Calculated properties

reaction MoCp(CO)2(NO)* → Mo(CO)2(NO)* + (Cp)* on Mo(111) by RPBE//rev-vdW-DF2 (remark: an adsorbate's ring lies on the surface, and has nearly left its metal; it probably has a faster way to split) => activation energy from the adsorbed reactant 0.65 eV
amorphous indium gallium zinc oxide with an atomic ratio of In:Ga:Zn = 4:1:1, O atom (bonded to 1 In and 2 Ga; to 2 In and 2 Ga without the defect; 3.04 Å from the defect) at an O vacancy holding two H (charge 0; as two H on metals; the missing O was bonded to 3 In and 1 Zn; nearest metals In at 2.2 Å, Zn at 2.2 Å, In at 2.3 Å, In at 2.5 Å and Ga at 3.2 Å) by DFT (r2SCAN) (remark: not checked against measurements; a learned potential made the glass; with the core hole its sign may differ) => initial-state ΔBE(O 1s) vs. the O mean in the defect-free film -0.26 eV, initial-state O 1s core-level shift (CLS) from the same atom's binding energy in the pristine structure -0.10 eV
m-HfO<sub>2</sub>, scandium-magnesium pair (Sc<sub>Hf</sub>–Mg<sub>Hf</sub>), charge -1, atom: Sc with 6 O at 2.07 to 2.25 Å, part of the defect by r2SCAN ΔSCF (remark: such values missed their lab check, which had only other elements) => ΔE<sub>B</sub>(Sc 2p) relative to Sc_Hf (q = -1) 0.07 eV, initial-state term of ΔE<sub>B</sub>(Sc 2p) (reference: Sc on the Hf site, defect charge -1) 0.09 eV, core-hole screening contribution to the Sc 2p binding-energy shift with respect to substitutional Sc_Hf with charge -1 -0.02 eV
extra hydrogen atom in an interstitial position near the boundary between HfO<sub>2</sub> (amorphous) and WSe<sub>2</sub> (monolayer), 5.3 Å inside a-HfO<sub>2</sub> from interface 1, coordinated by 1 O (q = +1) or 3 Hf (q = -1) by TASK (remark: one site in one model; its depth differs with its charge; the same calculation in HSE06 missed its lab check) => effective correlation energy U_eff at charge state 0 -3.72 eV
WSi<sub>2</sub>, [1-10] step on the (110) surface, C11b structure, unreconstructed, one layer high by RPBE on rescaled PBEsol geometries (remark: not checked against measurements; not converged with the slab's thickness or the k-mesh; the unreconstructed terrace may be unstable against steps; not resolved from the numerical error) => step-step interaction coefficient A (energy per unit length A/w², terrace width w) -526 meV Å
α-cristobalite SiO2(101) with 4.9 single silanols per nm², C atom (in C4H11N2Sb; bonded to 2 H and N) of the adsorbed product of the step O-Sb(NMe2)2* + H → O-Sb(NMe2)(NMeCH2)* + H2 (earlier: Sb(NMe2)3 binds at O-H and loses NMe2 as HNMe2), coverage 0.61 per nm² by r2SCAN on r2SCAN+rVV10 geometries (remark: the product may have lower forms; less sure, as electrons probably drifted into a level that the hole pulls down) => net Bader charge of the core-ionized carbon atom, core-hole charge included -0.63 e, μ<sub>spin</sub>(C) with the core hole 0.28 μB, increase in the adsorbate's Bader electron population with the core hole (an overestimate of the charge transfer) 0.11
4H-SiC in P63mc, vanadium (V, which isn't a vacancy) on Si's site next to a vacancy of Si, on the hexagonal site of Si and the quasi-cubic site of Si, net spin 0 μB at charge +1 and 1 μB at charge 0, in a metastable form at charge +1 by DFT (r2SCAN) (remark: the same atoms are lower as another defect; the spin is unsure; may be a broken-symmetry spin state; one charge would lose its carrier to a band; such values missed their lab check) => E(q = +1, R<sub>eq</sub> of q = 0) − E(q = +1, R<sub>eq</sub> of q = +1) 0.19 eV, Huang–Rhys factor in charge state +1, starting from the geometry of charge state 0 2.5, effective phonon energy ħΩ in charge state +1, along the +1/0 configuration coordinate 56 meV, E(q = 0, R<sub>eq</sub> of q = +1) − E(q = 0, R<sub>eq</sub> of q = 0) 0.25 eV, Huang–Rhys factor in charge state 0, starting from the geometry of charge state +1 3.2, effective phonon energy ħΩ in charge state 0, along the +1/0 configuration coordinate 65 meV
a (001) superlattice of perovskite BaTiO3 and BaSnO3, 1 and 1 cation planes in turn, stress-free by r2SCAN+rVV10 (remark: not checked against measurements) => formation energy relative to 0.5 perovskite BaTiO<sub>3</sub> + 0.5 perovskite BaSnO<sub>3</sub> -1.3 meV per formula unit
ZrO2 in Pca21, Rh on Zr's site by DD-RSH-CAM (remark: less sure for a partly filled d or f shell; an unsure finite-size correction; a charge may not be stable) => (-4/-5) charge transition level above the VBM 5.52 eV, (-4/-5) charge transition level below the CBM 0.96 eV
gaseous Mg(NHMe)(NEtMe), name: (ethylmethylamido)(methylamido)magnesium by G0W0@ωB97X-D3(BJ)//ωB97X-D3(BJ) (remark: not checked against measurements) => IE of occupied level 2, numbered from the top with degenerate levels merged 8.1 eV, IE of occupied level 3, numbered from the top with degenerate levels merged 10.6 eV, IE of occupied level 4, numbered from the top with degenerate levels merged 11.4 eV, IE of occupied level 5, numbered from the top with degenerate levels merged 12.3 eV, IE of occupied level 6, numbered from the top with degenerate levels merged 12.7 eV, IE of occupied level 7, numbered from the top with degenerate levels merged 13.5 eV
monoclinic HfO<sub>2</sub>(001) slab supported on non-crystalline SiO<sub>2</sub>, O atom (bonded to 4 Hf at 2.10 to 2.24 Å; 3.1 Å from the defect's centre; 2.6 Å into the monoclinic HfO2 from the interface) at an O vacancy (charge +2; 0.8 Å into the monoclinic HfO2 from the interface) in a stack by HSE06 ΔSCF (remark: atoms' shifts narrowly missed their lab check; one small model of the interface) => O 1s binding energy shift with respect to the average peak position within the monoclinic HfO<sub>2</sub> without the defect 0.89 eV
HCOO adsorbed on Ru(10-15) precovered with 2.4 Me-amd per nm², 1.69 nm² cell, Me-amd: N,N'-dimethylacetamidinate by rev-vdW-DF2 (remark: this method missed its lab check on clean surfaces; the clean surface's cell may differ in width) => adsorption energy relative to that on the clean surface (positive = destabilized) 0.53 eV
CoSi<sub>2</sub> growth by thermal ALD from cobalt acetylacetonate, Co(acac)2, followed by SiH<sub>3</sub>CH<sub>3</sub> on a CoSi<sub>2</sub>(110) surface terminated by both Co and Si, doses: 10 Pa for 2 s then 100 Pa for 10 s, with 5 s purges, acac: acetylacetonate by a mean-field microkinetic model on optB88-vdW//rev-vdW-DF2 (worse than guessing on published processes) (remark: this model missed its lab check; the model has no sink for the precursor's carbon, so any that stays limits growth; no growth of CoSi2, with solid C favoured; that may be false, as this functional puts deposition too far uphill) => net Co gain per ALD cycle at a substrate temperature of 100 °C 0.00 atoms/nm², net Si gain per ALD cycle at a substrate temperature of 100 °C 0.00 atoms/nm², net Co gain per ALD cycle at a substrate temperature of 200 °C 0.00 atoms/nm², net Si gain per ALD cycle at a substrate temperature of 200 °C 0.00 atoms/nm², net Co gain per ALD cycle at a substrate temperature of 400 °C 0.00 atoms/nm², net Si gain per ALD cycle at a substrate temperature of 400 °C 0.00 atoms/nm²
amorphous Ga2O3, O atom (neighbours Ga at 1.75 Å (which has 4 O), Ga at 1.82 Å (3 O); 2.9 Å from the defect) at an O vacancy holding one H (charge -1; as H on metal; the missing O was bonded to 3 Ga; nearest metals Ga at 1.9 Å, Ga at 1.9 Å, Ga at 2.0 Å, Ga at 2.6 Å and Ga at 3.2 Å) by r2SCAN ΔSCF (remark: not checked against measurements; a learned potential made the glass; metals trap two of the electrons; without the cell's charged background, about 0.2 eV higher per unit of positive charge) => E<sub>B</sub>(O 1s) − ⟨E<sub>B</sub>(O 1s, defect-free film)⟩ -0.86 eV
MoN in Pnma, No. 62, Ir impurity, element-rich limits at μ<sub>i</sub> = μ<sub>i</sub>(pure element) or where a vacancy formation energy reaches zero, other compounds neglected by DFT (r2SCAN) (remark: this method missed its lab check; the perfect host can distort, which makes this less sure; this route is in doubt) => Q (V_Mo mechanism, equilibrium, Mo-rich, from the most stable site) 3.16 eV, Q (V_Mo mechanism, equilibrium, N-rich, from the most stable site) 2.13 eV
gaseous Ga(SiH3), name: (silyl)gallium by binary-encounter-Bethe (BEB) theory on Hartree-Fock orbitals with an ωB97M-V threshold (remark: this method missed its lab check) => peak total electron-impact ionisation cross-section 8.66 Å²